{"compound": "VCrFe2 intermetallic", "space_group": "F-43m", "system": "(110) face, 4.0 Å slab", "method": "PBEsol+DMFT", "largest lasting moment of a d shell in the paramagnet [μB]": 1.226, "largest instantaneous moment of a d shell [μB]": 2.122, "mass enhancement of the quasiparticles": 2.387}
{"compound": "Ni2Cu4Al intermetallic", "space_group": "R3m", "method": "EAM (force field)", "bulk modulus [GPa]": 98}
{"compound": "lanthanum iridium arsenide LaIrAs2", "space_group": "R-3m", "system": "(11-20) face, 8.1 Å slab", "method": "r²SCAN", "remark": "doubtful", "density of states within about 0.2 eV of the Fermi level [states/eV per atom]": 0.369}
{"compound": "manganese platinum selenide MnPtSe4", "space_group": "C2/m", "system": "manganese-site vanadium, 1 of 6 replaced", "method": "r²SCAN+rVV10", "remark": "not the ground state; doubtful: the moment doesn't fit the electron count, so bands are partly filled on this k-mesh", "net spin moment of the cell [μB]": 16.74, "largest spin moment on one atom [μB]": 3.437}
{"compound": "lithium rhodium selenide LiRhSe2", "space_group": "P-3m1", "method": "PET-MAD-S 1.6 (machine-learned potential)", "remark": "without LO-TO splitting", "top optical phonon [cm⁻¹]": 312}
{"compound": "Pt2Ni2GeSi", "space_group": "P4mm", "method": "OFR2", "density of states within about 0.4 eV of the Fermi level [states/eV per atom]": 0.211}
{"compound": "Y3Cu2Zn4 intermetallic", "space_group": "C2/m", "method": "HSE12s", "density of states within about 0.2 eV of the Fermi level [states/eV per atom]": 0.690}
{"compound": "CaMgAuAl", "space_group": "C2/m", "system": "(001) surface, 7.6 Å film", "method": "HSE", "density of states within about 0.2 eV of the Fermi level [states/eV per atom]": 0.349}
{"compound": "Nb12Al13Co intermetallic", "space_group": "P1", "system": "dopant pair: middle", "method": "HSEsol", "remark": "doubtful: it includes the strain energy of another functional's geometry", "interaction energy of the pair (negative for attraction) [eV]": 0.394}
{"compound": "potassium zirconium oxide KZrO3", "space_group": "C2/m", "method": "MACE-MPA-0+D3(BJ) (machine-learned potential)", "elastic Debye temperature [K]": 429.3}
{"compound": "Al2BP3", "space_group": "Imm2", "system": "(100) face, 9.0 Å slab", "method": "GGA-PBEsol", "ionization potential [eV]": 5.53}
{"compound": "Ti2Pt2SSe7", "space_group": "P3m1", "method": "DFT-LDA", "density of states within about 0.4 eV of the Fermi level [states/eV per atom]": 0.376}
{"compound": "strontium oxide SrO2", "space_group": "Cmcm", "method": "DD-r²SCANH", "theoretical widest gap near the Fermi level [eV]": 6.596, "theoretical gap between filled and empty levels [eV]": 6.596}
{"compound": "nickel tin antimonide NiSnSb", "space_group": "R-3m", "system": "antimony-site bismuth (Bi_Sb), 1 of 8 replaced", "method": "optB88-vdW", "remark": "doubtful: it includes the strain energy of another functional's geometry", "substitution energy [eV]": 0.15}
{"compound": "α-ZrI2", "system": "nanosheet, number of layers: 1", "method": "r²SCAN+D3(BJ)", "hole mass (harmonic mean over directions) [m_e]": 1.089}
{"compound": "Zr2CoNi9", "space_group": "P4/mmm", "method": "GGA-PBEsol", "density of states within about 0.4 eV of the Fermi level [states/eV per atom]": 0.782, "spin polarisation near the Fermi level [%]": -57.34, "largest spin moment on one atom [μB]": 2.019}
{"compound": "Sc2SbTe", "space_group": "P4/mmm", "system": "(110) surface, 8.7 Å film", "method": "r²SCAN+SOC", "theoretical band gap [eV]": 0.00}
{"compound": "Sr2AuBi intermetallic", "space_group": "P4/mmm", "system": "neutral strontium vacancy defect (Vac_Sr), 32-atom simulation cell, with respect to the elemental phases", "method": "r²SCAN", "defect formation energy [eV]": 2.29}
{"compound": "AuIn intermetallic", "space_group": "P63/mmc", "system": "(10-10) face, 7.4 Å slab", "method": "GGA-PBEsol", "work function [eV]": 4.01}
{"compound": "Ti5CuNi2 intermetallic", "space_group": "I4/mmm", "method": "MACE-MPA-0 (machine-learned potential)", "volume [Å³ per atom]": 14.4}
{"compound": "yttrium niobium iridium antimonide YNbIr2Sb2", "space_group": "Pmn21", "method": "DFT-LDA", "hole mass (harmonic mean over directions) [m_e]": 0.525}
{"compound": "rubidium sodium vanadium fluoride Rb2NaVF6", "space_group": "Fm-3m", "method": "AM05", "density of states within about 0.4 eV of the Fermi level [states/eV per atom]": 0.419, "spin polarisation near the Fermi level [%]": 100, "largest spin moment on one atom [μB]": 1.812}
{"compound": "MgTaRh2", "space_group": "P4/mmm", "system": "(110) surface, 4.3 Å film", "method": "GGA-PBEsol", "work function [eV]": 4.31}
{"compound": "ScAuAg intermetallic", "space_group": "I4mm", "method": "GGA-PBEsol", "lowest optical phonon at the zone centre (negative if imaginary) [cm⁻¹]": 115.0}